First-principles data

With PBE+D3(BJ), we obtain for a sheet of In2S3 (two layers, turned 180°, S over S) an ionization potential of 6.8 eV. Calculations on monoclinic Ge2Ni2PdRuSi2 (space group Pm, no. 6) (superlattice with 1/1 periodicity) with DFT-LDA yield a volume of 13 Å³ per atom. Calculations on an ultrathin sheet of SSeTa (double layer, interlayer rotation 180°, Se at the S top site) with r2SCAN meta-GGA (remark: doubtful) yield a work function of 5.9 eV. With GGA-PBE, we obtain for LaLuY2O6 (space group P3m1) (1 + 1 superlattice) a volume of 14 Å³ per atom. With GGA-PBE, we obtain for monoclinic Ge4NiPdPt2 (space group Pm, no. 6) (superlattice with 2/2 periodicity) an energy of formation of -0.4 eV per atom. Calculations on rhombohedral ordered In0.5Al0.5ScO3 (space group R3, no. 146) with DFT-LDA yield a bulk modulus of 204 GPa. With LAK, we obtain for monoclinic ordered Ta0.5Nb0.5Re (space group C2/m, no. 12) an energy of formation of -0.3 eV per atom. With PBE+D3(BJ), we obtain for an ultrathin sheet of BiSbTe3 (double layer, interlayer rotation 180°, Te at the Sb top site) a lattice constant a of 4.295 Å, a mean distance to the nearest neighbour of 3.054 Å, a height between the outermost atoms of 17.76 Å and a spacing of the two layers' centres of 10.26 Å. With DFT-LDA, we obtain for a sheet of NbS2 (two layers, turned 180°, S over S) a density of states within about 0.2 eV of the Fermi level of 0.564 states/eV per atom. Calculations on an ultrathin sheet of MoSSe with PBE+D3(BJ) yield a calculated band gap of 1.7 eV. With HSEsol, we obtain for an ultrathin sheet of AsBiSe2Te (double layer, interlayer rotation 180°, Te at the Bi top site) a calculated smallest direct gap of 0.798 eV. Calculations on Pt3SnPbTeS (space group R3m) (1 + 1 superlattice) with GGA-PBE yield a density of 10.73 g/cm³, a mean distance to the nearest neighbour of 2.506 Å, a lattice constant a of 6.417 Å, a lattice constant c of 13.94 Å, a mean distance from Pb to its 6 nearest neighbours of 3.160 Å and a mean distance from Sn to its 6 nearest neighbours of 2.990 Å. Calculations on trigonal ordered Al0.5Ga0.5Sb0.25As0.75 (space group P3m1, no. 156) (superlattice with 4/4 periodicity) with MS2 (remark: doubtful: it includes the strain energy of another functional's geometry) yield an energy of formation of -0.4 eV per atom. Experiment gives NiB (Cmcm) a formation enthalpy of -46.4 kJ/mol (orthorhombic, 298 K). With rSCAN, we obtain for NiB (space group Cmcm) (remark: doubtful: it includes the strain energy of another functional's geometry) an energy of formation of -0.2 eV per atom. Calculations on trigonal Al2In2N6ScY (space group P3m1, no. 156) (superlattice with 2/2 periodicity) with GGA-PBEsol yield an energy of formation of -0.9 eV per atom. With GGA-PBEsol, we obtain for tetragonal PdPt (space group P4/mmm, no. 123) (superlattice with 3/3 periodicity) a Drude plasma energy (mean over directions) of 6.918 eV, a Drude plasma energy (in the basal plane) of 7.222 eV, a Drude plasma energy (along c) of 6.266 eV, a resistivity times mean free path, ρλ (mean over directions) of 4.575 10⁻¹⁶ Ω m², a resistivity times mean free path, ρλ (in the basal plane) of 4.102 10⁻¹⁶ Ω m² and a resistivity times mean free path, ρλ (along c) of 5.945 10⁻¹⁶ Ω m². With PET-OMat-S+D3(BJ) (machine-learned potential), we obtain for hexagonal CsI3V (space group P63/mmc, no. 194) an energy of formation of -1.2 eV per atom. Calculations on monoclinic CHf2N3Zr2 (space group C2/m, no. 12) (superlattice with 2/2 periodicity) with SCAN yield a density of states within about 0.4 eV of the Fermi level of 0.268 states/eV per atom. Calculations on a sheet of ScSbSe2Te (two layers, turned 180°, Te over Se) with PBE+D3(BJ) yield a lattice constant a of 3.985 Å, a mean distance to the nearest neighbour of 2.803 Å, a height between the outermost atoms of 17.18 Å and a spacing of the two layers' centres of 10.40 Å. With PET-OMAD-S (machine-learned potential), we obtain for AlCTi2 MAX phase an energy of formation of -0.8 eV per atom. With GGA-PBEsol, we obtain for tetragonal Se4SnTi (space group I-4, no. 82) (superlattice with 1/1 periodicity) a density of 4.758 g/cm³, a mean distance to the nearest neighbour of 2.420 Å, a lattice constant a of 5.638 Å, a lattice constant c of 10.60 Å, a mean distance from Sn to its 4 nearest neighbours of 2.561 Å and a mean distance from Ti to its 4 nearest neighbours of 2.392 Å. Experiment gives Sn (α) a band gap of 0.0 eV (300 K, direct). Calculations on cubic Sn (space group Fm-3m, no. 225) with GGA-PBEsol yield a calculated band gap of 0.0 eV. Calculations on tetragonal AgCuIn2S4 (space group P-4m2, no. 115) (superlattice with 1/1 periodicity) with GGA-PBEsol yield an energy of formation of -0.5 eV per atom. Calculations on a sheet of WS2 with r2SCAN meta-GGA yield an ionization potential of 5.9 eV. Calculations on a sheet of WTe2 (two layers, turned 180°, Te over W) with rev-vdW-DF2 yield an electron affinity of 3.8 eV. Calculations on orthorhombic Cd3SSeTe (space group Pmm2, no. 25) (superlattice with 1/1 periodicity) with RPBE yield a mean electron mass of 0.09 electron masses. Calculations on trigonal ordered Ta0.5Nb0.5N (space group P321, no. 150) with PET-MAD-S 1.6 (machine-learned potential) yield a volume of 11 Å³ per atom. Calculations on a sheet of WSSe (two layers, parallel, Se over a hollow) with LDA+SOC (remark: doubtful) yield an electron affinity of 4.9 eV. Calculations on monoclinic ordered Al0.5Ga0.5P0.5Sb0.5 (space group Pm, no. 6) (superlattice with 1/1 periodicity) with PET-OMat-S (machine-learned potential) yield an elastic Debye temperature of 316.9 K. With GGA-PBE, we obtain for orthorhombic GaLaPd2Sb (space group Pma2, no. 28) (superlattice with 2/2 periodicity) a volume of 22 Å³ per atom. With RPBE+U, we obtain for GdScO3 (space group P3m1) (1 + 1 superlattice) a net moment of 1.4 μB per atom. With r2SCAN meta-GGA, we obtain for monoclinic HfO4Sn (space group P21/c, no. 14) a volume of 12 Å³ per atom.